First-principles data

gaseous AsH(NEt2)2, name: bis(diethylamino)arsine | binary-encounter-Bethe (BEB) theory on Hartree-Fock orbitals with an ωB97M-V threshold (remark: not checked against measurements) | 50 eV total electron ionisation (EI) cross-section 27.9 Å² | 70 eV total electron ionisation (EI) cross-section 29.6 Å² | 100 eV total electron ionisation (EI) cross-section 28.8 Å² | 200 eV total electron ionisation (EI) cross-section 22.8 Å² | 500 eV total electron ionisation (EI) cross-section 13.3 Å² | 1000 eV total electron ionisation (EI) cross-section 8.04 Å²
GeH4 adsorbed on bare wurtzite ZnO(10-10), coverage 0.75 per nm², intact | r2SCAN+rVV10 (remark: at best metastable, as a reacted form is lower in r2SCAN+rVV10) | shortest bond length between an H atom of the adsorbate and an Zn atom of the surface 2.04 Å | largest Δd(Ge-H) on adsorption 0.026 Å
platinum dialuminide (space group Fm-3m, cubic), vacancy-mediated Ta diffusion, on the Al sublattice, in a pair with one Al vacancy | optB86b-vdW on r2SCAN geometries (remark: not checked against measurements) | solute–vacancy binding enthalpy at 0 K (positive when the pair is bound) 0.12 eV
RuCp2 adsorbed on bare NiSi(010), in the setting Pnma, whose b is the shortest axis, adsorbed without dissociation, 0.89/nm² | rev-vdW-DF2 (remark: may include a relaxation of the slab itself; partly dissociated, with a bond stretched by over 18%; the thin slab distorts; the surface is metastable, as it has a lower form) | shortest bond length between an Ru atom of the adsorbate and an Si atom of the surface 2.35 Å
a-InZnO (In:Zn = 2:1), O atom (bonded to 3 In and 1 Zn; 3.28 Å from the defect) at interstitial H (charge -1; as H on metal; nearest metals In at 1.8 Å, In at 1.9 Å, Zn at 2.9 Å, In at 3.0 Å and In at 3.2 Å) | DFT (r2SCAN) (remark: such values missed their lab check; a learned potential made the glass; usually not the lowest form at this charge) | ¹⁷O quadrupole coupling constant (C_Q) 2.64 MHz | asymmetry parameter η of the electric field gradient tensor 0.50
anatase TiO2 (space group I41/amd), vanadium (V, which isn't a vacancy) on Ti's site, charge +2, spin 1/2, about C1 symmetry, nucleus: V with 6 O at 1.69 to 2.09 Å, part of the defect, 2.09 Å from the atom with the most spin | DD-PBE0 on HSE06 geometries (remark: a lower, rearranged state exists) | net unpaired spin inside the atomic Voronoi polyhedron -0.029 electrons
cleavage of the Si–C bond in Si(OH)3-CH3, a molecular model of low-k organosilicate glass, by aqueous HF, associative pathway, 2 additional explicit waters, etchant concentration 1 mol/L | ωB97M-V/C-PCM//B3LYP-D4 (remark: this method missed its lab check) | ΔG(separated reactants → reactant complex) at 25 °C 24.0 kJ mol⁻¹ | Gibbs energy change at 25 °C on going from the separated reactants to transition state 1 (Si-F formation accompanied by 2 H transfers) 89.1 kJ mol⁻¹ | free energy ΔG of the reaction intermediate referenced to infinitely separated reactants (adduct, 25 °C) 78.1 kJ mol⁻¹ | Gibbs free energy change ΔG on going from the separated reactants to the second TS (Si–C scission and hydrogen transfer) at 25 °C 172.3 kJ mol⁻¹ | ΔG(separated reactants → product complex) at 25 °C -92.1 kJ mol⁻¹
atomic H adsorbed on Si-terminated PtSi(011) (axes b < a < c) precovered with 3.8 CH3 per nm², 1.58 nm² cell | RPBE//rev-vdW-DF2 (remark: the same calculation in rev-vdW-DF2 missed its lab check on clean surfaces) | E_form (ref. H2(g)) -0.58 eV | weakening of adsorption relative to the clean surface (positive if weaker) 0.01 eV
α-Al2O3(0001), initially bare, with O replaced by 2 F at 5.1 per nm², recoil ejection of AlF from the surface, single trajectory, E_recoil = 16.07 eV, AlF with its bridging ligands kicked collectively along the outward normal, 2 Al–O + 2 Al–F + 1 F–Al bonds to the surface, Al depth 1.70 Å below the top atom, cell area 1.37 nm², 0 K, leaving fragment = kicked atoms + ligands still attached − any lost | r2SCAN molecular dynamics | magnetic moment within the departing fragment's atomic spheres at 6.69 fs 0.00 Bohr magnetons | magnetic moment within the departing fragment's atomic spheres at 14.1 fs 0.00 Bohr magnetons | magnetic moment within the departing fragment's atomic spheres at 24.62 fs 0.00 Bohr magnetons | magnetic moment within the departing fragment's atomic spheres at 35.84 fs 0.26 Bohr magnetons | magnetic moment within the departing fragment's atomic spheres at 49.77 fs 0.32 Bohr magnetons | magnetic moment within the departing fragment's atomic spheres at 63.32 fs 0.30 Bohr magnetons
a-GaZnO (Ga:Zn = 1:1), Zn atom (bonded to 4 O; 3.97 Å from the defect) at an O vacancy (charge 0; the missing O was bonded to 1 Ga and 2 Zn; nearest metals Ga at 1.5 Å, Zn at 1.6 Å, Zn at 1.7 Å, Zn at 3.5 Å and Zn at 3.6 Å) | DFT (r2SCAN) (remark: not checked against measurements; a learned potential made the glass; with the core hole its sign may differ) | initial-state Zn 1s core-level shift (CLS) from the mean Zn binding energy in the defect-free film -0.18 eV | change in the atom's initial-state Zn 1s binding energy on introducing the defect 0.00 eV
solid Mg(C2H12B2N)2(thf) (C2H12B2N has SMILES [BH3-][N+]([BH3-])(C)C), molecular crystal, s.g. Cc, 2 formula units per primitive cell | rev-vdW-DF2 (remark: this method missed its lab check on differences between like compounds) | zero-point contribution to ΔH_sub -2.9 kJ mol⁻¹
Ti-site Nb in amorphous TiB2, arithmetic mean over sites | DFT (r2SCAN) (remark: a learned potential made the glass) | atoms-in-molecules (AIM) charge on Nb 1.18 e | QTAIM atomic volume of Nb 13.2 Å3 | Nb magnetic moment 0 Bohr magnetons | NN distance around Nb 2.29 Å
Ti at the coincidence interface of Ir(111) with bcc Ta(110), one solute atom per 0.77 nm², matched at 6:5 surface cells, rotated by 19.5°, Ta strained by 0.8% and -1.3% | DFT (r2SCAN) (remark: not checked against measurements; an idealized interface, with no sites tried inside the Ta; the conductor would break within itself first) | ΔE_seg^s, bulk Ir substitutional site → Ir fracture surface (negative if segregation is favored) -0.45 eV
splitting of Rh(CH2CHCH2)3* into co-products Rh(CH2CHCH2)2* and CH2CHCH2* on the (100) face of rhodium | RPBE//rev-vdW-DF2 (remark: a bond is so stretched that an adsorbate may be little more than its pieces; the path may not begin at the reactant's pose; it probably has a faster way to split; the saddle is mainly another motion than the bond's breaking) | activation barrier relative to the adsorbed reactant 0.10 eV
AlN(0001), with OH on three in four of the top Al atoms and H2O on the rest, after adsorbing 8.0 HCl per nm², 1.00 nm² cell | r2SCAN+rVV10 (remark: a rebuilt layer, which a real surface needn't reach; the polar slab has an unscreened field; the starting surface has a lower form) | mean net atomic charge (Bader) of added Cl with 1 Al neighbors -0.82 e | mean length of the Cl-Al bonds formed by added Cl with Al coordination number 1 2.148 Å
magnesium zinc selenide (MgZn7Se8) (space group F-43m, cubic), substitutional Cd impurity at the Zn site (Cd_Zn), ordered alloy, 4-fold Se-coordinated 4b site, mean host bond length 2.47 Å, pure-element chemical potentials | rev-vdW-DF2 with HSE06 band edges (remark: not checked against measurements) | defect formation energy at mid-gap 0.37 eV | defect charge state q (EF at midgap) 0.00 e
aluminum arsenide, vacancy-H pair (V_As–H_i), q = -2 | DFT (r2SCAN) | Al Bader charge (one atom, 0.6 Å from the defect center) 1.52 e | average Bader charge of 2 Al atoms 2.7 Å from the defect center 1.04 e | Al Bader charge (one atom, 2.9 Å from the defect center) 2.03 e | average Bader charge of 2 As atoms 2.9 Å from the defect center -1.86 e | As Bader charge (one atom, 3.3 Å from the defect center) -1.93 e | average Bader charge of 2 As atoms 4.1 Å from the defect center -2.01 e
amorphous In-Ga oxide (In:Ga = 1:2), O atom (bonded to 2 In and 1 Ga; 3.36 Å from the defect) at an O vacancy (charge +2; the missing O was bonded to 2 Ga; nearest metals Ga at 2.2 Å, Ga at 2.7 Å, Ga at 2.9 Å, In at 3.4 Å and In at 3.5 Å) | HSE06 on r2SCAN geometries (remark: such values missed their lab check; a learned potential made the glass) | ¹⁷O quadrupole coupling constant (C_Q) 5.49 MHz
HfO2 (tetragonal, P42/nmc) with [La] = 6.25% of cation sites, compensating [V_O] = 1.56% of O sites and the dopants filling consecutive cation planes normal to the FE-phase b axis one by one, fully relaxed Hf30La2O63 supercell | hybrid DFT (HSE06) (remark: the same calculation in r2SCAN+rVV10 missed its lab check; the tetragonal cell is distorted, and is tetragonal only on average) | εr^S (static, mean) 27.9 | minimum principal static dielectric constant (clamped, constant strain) 23.2 | intermediate principal static κ at fixed strain 26.9 | largest principal static εr at constant strain 33.6
reaction Ru(cymene)(chd)* + O* → Ru(cyclo[C(C(CH3)2)CHCHC(CH3)CHCH])(chd)* + OH* on Ru(10-11), chd: 1,3-cyclohexadiene, cymene: p-cymene | harmonic transition-state theory on r2SCAN+rVV10//rev-vdW-DF2 (remark: the same calculation in rev-vdW-DF2 missed its lab check on barriers; an adsorbate's ring lies on the surface, and has nearly left its metal) | log10 kb (s⁻¹ per site, unit coverages) at 300 °C -27.9
the reaction AlH(CH3)2* → AlH(CH3)* + CH3* on Al-terminated RuAl(100) precovered with 13.0 F per nm², 1.07 nm² cell | harmonic transition-state theory on r2SCAN+rVV10//rev-vdW-DF2 (remark: the same calculation in rev-vdW-DF2 missed its lab check on clean surfaces' barriers; the barrier may be too high, as the path starts above the reactants' lowest state; the saddle has no imaginary mode on a rigid slab; the surface itself rearranges; the layer rearranges into a higher form than its reference, and a lower one may exist; any barrier to entering the layer is left out; the saddle is mainly another motion than the bond's breaking) | log10 of the probability of reaction per impinging gas molecule at 300 °C, provided the layer does not block it -0.8
N_O in the vicinity of the SiO2/Si3N4 heterointerface, at a depth of 0.3 Å in amorphous SiO2 from interface 2, 2-fold coordinated by Si | TASK (remark: one site in one model; the same calculation in HSE06 missed its lab check) | Fermi level above the amorphous Si3N4 VBM at which charge states 0 and -1 have equal formation energy 0.05 eV
SnO2 glass, one H2 molecule, at one cell's bottleneck, in a ring of 4 Sn and 4 O atoms, centred 1.57 Å from the nearest atom of the undisturbed glass, closest contact H to O 1.82 Å | r2SCAN+rVV10 (remark: not checked against measurements; a learned potential made the glass; bonds of the glass change; for the intact gas, which may also react with the glass) | permeation activation energy EP (maximum along the most favorable pathway through the glass, measured from the free gas) 1.97 eV | ETS − E_min for diffusion (TS: highest point of the easiest path through the glass, min: lowest-energy site) 1.76 eV | ΔE_ZPE for the barrier to permeation 0.19 eV
gallium nitride, Li-Sc pair (Li_Ga–Sc_Ga), charge 0, spin 1, about Cs symmetry, nucleus: Sc with 4 N at 2.02 to 2.11 Å, part of the defect, 4.61 Å from the atom with the most spin | PBEsol on HSE06 geometries (remark: transition-metal guests' couplings missed their lab check) | Fermi contact hyperfine coupling of ⁴⁵Sc 0.83 MHz | ⁴⁵Sc dipolar hyperfine coupling constant T (A∥ = a_iso + 2T) 2.27 MHz